At the detailed balance with unit sticking on r²SCAN+rVV10//rev-vdW-DF2 level, Al(CH₃)₂Cl/Ni(111) (remark: the same calculation in rev-vdW-DF2 missed its lab check on binding energies; a bond is so stretched that an adsorbate may be little more than its pieces; a pose with a barely broken bond is lower; some starts fell apart, so it may be short-lived) shows a log10 of the desorption rate constant in s⁻¹ at 200 °C of -1.8, a log10 of the desorption rate constant in s⁻¹ at 300 °C of 1.5 and a log10 of the desorption rate constant in s⁻¹ at 400 °C of 3.7.
According to detailed balance with unit sticking on rev-vdW-DF2, SiH(CH₃)₃/Ir(111) (remark: this method missed its lab check on binding energies) has a log10 of the desorption rate constant in s⁻¹ at 200 °C of 10.6, a log10 of the desorption rate constant in s⁻¹ at 300 °C of 11.3 and a log10 of the desorption rate constant in s⁻¹ at 400 °C of 11.8.
At the detailed balance with unit sticking on rev-vdW-DF2 level, CH₃C(CH₂)NC(CH₃)NC(CH₃)CH₃ on Ni-terminated δ-Ni₂Si(100), axes b < a < c (remark: this method missed its lab check on binding energies) shows a log10 of the desorption rate constant in s⁻¹ at 200 °C of -9.3, a log10 of the desorption rate constant in s⁻¹ at 300 °C of -4.1 and a log10 of the desorption rate constant in s⁻¹ at 400 °C of -0.4.
At the detailed balance with unit sticking on rev-vdW-DF2 level, CH₃I* on mixed Ru/Si-terminated RuSi(110) (CsCl structure) (remark: this method missed its lab check on binding energies) shows a log10 of the desorption rate constant in s⁻¹ at 200 °C of 7.0, a log10 of the desorption rate constant in s⁻¹ at 300 °C of 8.4 and a log10 of the desorption rate constant in s⁻¹ at 400 °C of 9.3.
At the detailed balance with unit sticking on RPBE//rev-vdW-DF2 level, AlCl₃/NiAl(110) with mixed Al/Ni termination (remark: the same calculation in rev-vdW-DF2 missed its lab check on binding energies) shows a log10 of the desorption rate constant in s⁻¹ at 200 °C of 8.7, a log10 of the desorption rate constant in s⁻¹ at 300 °C of 10.0 and a log10 of the desorption rate constant in s⁻¹ at 400 °C of 10.9.
According to detailed balance with unit sticking on optB88-vdW//rev-vdW-DF2, SiH₃CH₂CHCH₂* on Si-terminated IrSi(011) (setting with b < a < c) (remark: the same calculation in rev-vdW-DF2 missed its lab check on binding energies; a pose with a barely broken bond is lower; some starts fell apart, so it may be short-lived) has a log10 of the desorption rate constant in s⁻¹ at 200 °C of 6.3, a log10 of the desorption rate constant in s⁻¹ at 300 °C of 8.4 and a log10 of the desorption rate constant in s⁻¹ at 400 °C of 9.8.
At the detailed balance with unit sticking on RPBE//rev-vdW-DF2 level, MoO₂I₂ adspecies on the Si termination of tetragonal MoSi₂(112) (remark: the same calculation in rev-vdW-DF2 missed its lab check on binding energies; the surface itself rearranges; some starts fell apart, so it may be short-lived) shows a log10 of the desorption rate constant in s⁻¹ at 200 °C of 4.0, a log10 of the desorption rate constant in s⁻¹ at 300 °C of 6.5 and a log10 of the desorption rate constant in s⁻¹ at 400 °C of 8.2.
At the detailed balance with unit sticking on rev-vdW-DF2 level, WOI₃ adspecies on the Si termination of tetragonal WSi₂(112) (remark: this method missed its lab check on binding energies; the surface itself rearranges; some starts fell apart, so it may be short-lived) shows a log10 of the desorption rate constant in s⁻¹ at 200 °C of -20.0, a log10 of the desorption rate constant in s⁻¹ at 300 °C of -13.2 and a log10 of the desorption rate constant in s⁻¹ at 400 °C of -8.4.
At the detailed balance with unit sticking on r²SCAN+rVV10//rev-vdW-DF2 level, SiH₄* on NiSi(010) (Ni/Si termination, cell with b < a < c) (remark: the same calculation in rev-vdW-DF2 missed its lab check on binding energies; some starts fell apart, so it may be short-lived) shows a log10 of the desorption rate constant in s⁻¹ at 200 °C of 5.8, a log10 of the desorption rate constant in s⁻¹ at 300 °C of 7.6 and a log10 of the desorption rate constant in s⁻¹ at 400 °C of 8.8.
According to detailed balance with unit sticking on RPBE//rev-vdW-DF2, MoF₅ adsorbed on the Mo/N-terminated (001) surface of β-Mo₂N (remark: the same calculation in rev-vdW-DF2 missed its lab check on binding energies) has a log10 of the desorption rate constant in s⁻¹ at 200 °C of -21.5, a log10 of the desorption rate constant in s⁻¹ at 300 °C of -14.4 and a log10 of the desorption rate constant in s⁻¹ at 400 °C of -9.4.
According to detailed balance with unit sticking on r²SCAN+rVV10//rev-vdW-DF2, CH₂NH/RhAl(110) with mixed Al/Rh termination (remark: the same calculation in rev-vdW-DF2 missed its lab check on binding energies) has a log10 of the desorption rate constant in s⁻¹ at 200 °C of 2.2, a log10 of the desorption rate constant in s⁻¹ at 300 °C of 4.9 and a log10 of the desorption rate constant in s⁻¹ at 400 °C of 6.7.
At the detailed balance with unit sticking on RPBE//rev-vdW-DF2 level, AlI/γ-TiAl(110) (Al-terminated) (remark: the same calculation in rev-vdW-DF2 missed its lab check on binding energies) shows a log10 of the desorption rate constant in s⁻¹ at 200 °C of -5.6, a log10 of the desorption rate constant in s⁻¹ at 300 °C of -1.8 and a log10 of the desorption rate constant in s⁻¹ at 400 °C of 0.8.